With optB88-vdW//rev-vdW-DF2, we obtain for the reaction Ru(tmm)(CO)3(g) + 5/2 HCHO(g) → Ru(s) + 2 C2H4(g) + 11/2 CO(g) + 3/2 H2(g) (tmm: trimethylenemethane) (remark: this method missed its lab check, putting depositions too far uphill) a reaction energy (electronic) of 3.51 eV, a reaction free energy at 200 °C with each gas at 1 bar of -0.79 eV, a reaction free energy at 300 °C with each gas at 1 bar of -1.58 eV and a reaction free energy at 400 °C with each gas at 1 bar of -2.36 eV.
With rev-vdW-DF2, we obtain for the reaction Rh(hfac)(CO)2(g) + 4 H2(g) → Rh(s) + 3/2 CF3CHO(g) + 5/2 CO(g) + 3/2 CH4(g) + 3/2 HF(g) (hfac: hexafluoroacetylacetonate) (remark: this method missed its lab check, putting depositions too far uphill) a reaction energy (electronic) of -0.01 eV, a reaction free energy at 200 °C with each gas at 1 bar of -1.67 eV, a reaction free energy at 300 °C with each gas at 1 bar of -2.09 eV and a reaction free energy at 400 °C with each gas at 1 bar of -2.49 eV.
With r2SCAN+rVV10//rev-vdW-DF2, we obtain for the reaction MoH2Cp2(g) + 6 O3(g) → Mo(s) + 8 CO2(g) + 2 CO(g) + 6 H2(g) (remark: this method missed its lab check, putting depositions too far uphill) a reaction energy (electronic) of -43.98 eV, a reaction free energy at 200 °C with each gas at 1 bar of -50.36 eV, a reaction free energy at 300 °C with each gas at 1 bar of -51.55 eV and a reaction free energy at 400 °C with each gas at 1 bar of -52.73 eV.
With optB88-vdW//rev-vdW-DF2, we obtain for the reaction Ir(C2H4)2Cp(g) + 3/2 Al(CH3)2Cl(g) → IrAl(s) + 1/2 AlCl3(g) + CpH(g) + 2 C2H4(g) + 3/2 C2H2(g) + 5/2 H2(g) (remark: this method missed its lab check, putting depositions too far uphill) a reaction energy (electronic) of 3.06 eV, a reaction free energy at 200 °C with each gas at 1 bar of -0.54 eV, a reaction free energy at 300 °C with each gas at 1 bar of -1.16 eV and a reaction free energy at 400 °C with each gas at 1 bar of -1.78 eV.
With r2SCAN+rVV10//rev-vdW-DF2, we obtain for the reaction Ir(acac)3(g) + 69/2 H2O2(g) → Ir(s) + 15 CO2(g) + 45 H2O(g) (acac: acetylacetonate) (remark: this method missed its lab check, putting depositions too far uphill) a reaction energy (electronic) of -109.70 eV, a reaction free energy at 200 °C with each gas at 1 bar of -126.66 eV, a reaction free energy at 300 °C with each gas at 1 bar of -129.99 eV and a reaction free energy at 400 °C with each gas at 1 bar of -133.24 eV.
Calculations on the reaction 1/3 Rh(s) + HI(g) → 1/3 RhI3(s) + 1/2 H2(g) with optB88-vdW//rev-vdW-DF2 (remark: not checked against measurements) yield a reaction energy (electronic) of -0.85 eV, a reaction free energy at 200 °C with each gas at 1 bar of -0.37 eV, a reaction free energy at 300 °C with each gas at 1 bar of -0.28 eV and a reaction free energy at 400 °C with each gas at 1 bar of -0.19 eV.
With RPBE//rev-vdW-DF2, we obtain for the overall ALD reaction TaF5(g) + 5 Al(CH3)3(g) → Ta(s) + 5 Al(CH3)2F(g) + 5 CH3(g) (remark: this method missed its lab check, putting depositions too far uphill) a reaction energy (electronic) of 6.78 eV, a reaction free energy at 200 °C with each gas at 1 bar of 3.60 eV, a reaction free energy at 300 °C with each gas at 1 bar of 3.02 eV and a reaction free energy at 400 °C with each gas at 1 bar of 2.45 eV.
With RPBE//rev-vdW-DF2, we obtain for the reaction 2 Ni(tmeda)Cl2(g) + 4 SiHCl3(g) → Ni2Si(s) + 2 tmeda(g) + 3 SiCl4(g) + 4 HCl(g) (tmeda: tetramethylethylenediamine) (remark: this method missed its lab check, putting depositions too far uphill) a reaction energy (electronic) of -0.60 eV, a reaction free energy at 200 °C with each gas at 1 bar of -2.89 eV, a reaction free energy at 300 °C with each gas at 1 bar of -3.31 eV and a reaction free energy at 400 °C with each gas at 1 bar of -3.73 eV.